compound  symmetry  system  method  result
Ce4Tm11S22  C2/m  (001) slab, terminated by half a layer of S, with S and S beneath  r²SCAN  work function 4.23 eV
MnFeGe  Pmmn  (100) slab, MnFeGe-terminated, with MnFeGe beneath  r²SCAN  surface energy 1.49 J/m²
CdSn0.367Si0.633P2  I-42d  random alloy  HSE06  computed band gap 2.00 eV
CuHg2AlTe4  Pmn21  Li on Hg's site, in the growth that favours it most  r2SCAN+rVV10 with HSE06 band edges  formation energy with Fermi level at valence band top (charge 0) 0.46 eV; formation energy with Fermi level at valence band top (charge -1) 0.49 eV